Computed values

| formula | space group | theory | elastic modulus C11 [GPa] | elastic modulus C12 [GPa] | elastic modulus C44 [GPa] |
|---|---|---|---|---|---|
| LuNi₄Ge | #216 | PET-OMat-S (machine-learned potential) | 172.5 | 122.1 | -17.87 |